Calculated properties

r²SCAN predicts that the AlF₅Mg (100) surface (C2/c) has an adsorption energy of CO by the try's functional of -0.34 eV.

r²SCAN gives the (01-12) surface of MgSnF6 (R-3) an adsorption energy of CO by the try's functional of -0.39 eV.

r²SCAN gives the CoF₁₂LiMg₄ (10-3) surface (P2₁/m) an adsorption energy of CO by the try's functional of -0.43 eV and a length of the adsorbed CO's bond of 1.120 Å.